First-principles data

formula  case  functional  In–P_LG distance (LG: leaving group) [Å]  modulus of the imaginary frequency ω_i [cm-1]
third transition state in the aqueous cleavage of the In-P bond of In(OH)2(H2O)-PH2 (a cluster model of InP) by acetic acid  3 further explicit waters, etchant at 1 mol/L, a path on which the metal first binds the new group; at this point: H transfer  B3LYP-D4/C-PCM  2.578  1200